Simulation summary

[DFT-PBEsol] monoclinic In₂Au₃AgPd₆ (Cm): ⟨d_NN⟩ (In site, 12-fold coordination) = 2.838 Å
[MACE-MPA-0 (machine-learned potential)] Hf2CuAs4 (P-4m2): elastic stiffness c44 = 70.73 GPa, VRH Poisson's ratio = 0.277, longitudinal wave speed c_L in a polycrystal = 4.707 km s⁻¹, transverse sound velocity v_t of the polycrystalline aggregate = 2.615 km s⁻¹, θ_D from the mean sound velocity = 328.4 K
[DFT (r2SCAN)] tetragonal Na₄Rb₃CsSe₂Te₂ (I4mm): density ρ = 3.537 g cm⁻³, mean nearest-neighbour (NN) spacing = 3.227 Å, a = 7.148 Å, c = 16.43 Å, mean nearest-neighbour (NN) distance of rubidium for a coordination number of 9 = 3.784 Å, mean nearest-neighbour (NN) distance of cesium for a coordination number of 9 = 3.732 Å
[DFT-PBEsol] CoPdAu2In (P3m1) (remark: not the ground state): compression modulus = 134 GPa
[PET-MAD-S 1.6 (machine-learned potential)] tetragonal MoZrN (P4/nmm): E_form = -1.31 eV per atom
[AM05] TiMo2V (F-43m): E_form = -0.07 eV per atom
[DFT (r2SCAN)] tetragonal ordered CaS₀.₈Se₀.₂ (I4/mmm): elastic stiffness c13 = 22.74 GPa, elastic stiffness c33 = 132.3 GPa, elastic stiffness c44 = 34.38 GPa, VRH Poisson's ratio = 0.216, longitudinal wave speed c_L in a polycrystal = 6.345 km s⁻¹, transverse sound velocity v_t of the polycrystalline aggregate = 3.819 km s⁻¹
[DFT (r2SCAN)] orthorhombic GaAlFe₆Ge₄ (Immm): V/N = 14.6 Å³ per atom
[HSE12] Au6BSn2 (Fm-3m), on the lattice of Ni6BSn2 (remark: doubtful): D(E) averaged from about 0.2 eV below to about 0.2 eV above E_F = 0.276 states/eV per atom
[DFT-PBEsol] trigonal ZnAuLaSb₂ (P3m1): elastic stiffness c44 = 21.30 GPa, VRH Poisson's ratio = 0.300, longitudinal wave speed c_L in a polycrystal = 3.449 km s⁻¹, transverse sound velocity v_t of the polycrystalline aggregate = 1.845 km s⁻¹, θ_D from the mean sound velocity = 204.9 K
[r2SCAN+SOC] tetragonal Cu₂AgAsTe₄ (I4̄2m): D(E) averaged from about 0.2 eV below to about 0.2 eV above E_F = 0.196 states/eV per atom
[PET-MAD-S 1.6 (machine-learned potential)] orthorhombic MoTa₂ZrB₄ (Pmm2) (remark: without LO-TO splitting): highest-frequency Γ mode without LO–TO splitting = 660 cm^-1
[DFT-PBEsol] trigonal Cd₂BeSe₃ (P3m1): V/N = 24.2 Å³ per atom
[DFT-PBEsol] tetragonal Sn₂ZnY (P4/nmm), biaxial ε_∥ = -1%, (001) plane: V/N = 22.2 Å³ per atom
[DFT-PBEsol] hexagonal Ga₃AlAg₆La₂ (P6̄m2): lowest zone-center optical phonon frequency (negative if imaginary) = 47.10 cm^-1
[DFT-PBEsol] Zr2CO (R-3m), +0.5% uniaxial strain along [0001]: resistivity ρ at 300 K = 15.0 μΩ cm